Q: What does PET-MAD-S 1.6 (machine-learned potential) give for the (100) intermetallic AgCuAu₂Sn₂ surface (space group Immm) (4.1 Å thick)?
A: The surface energy is 0.7 J/m2.